DFT results

Sc2Pt4AlSi3 (No. 115), Si(Sc)× defect, 40-atom cell by MS-PBEl → density of states N(E) averaged over approximately EF ± 0.4 eV 0.461 states/eV per atom